crystal, symmetry, case, theory, mean density of states in a window of roughly ±0.2 eV centred on EF [states/eV per atom], ΔE vs. the undeformed cell [meV atom⁻¹], avg. in-plane stress (+ = tension) [GPa]
SrPdAg₄, #187, -2% biaxial strain parallel to (101̄0), r²SCAN, 0.277, 7.765, -2.917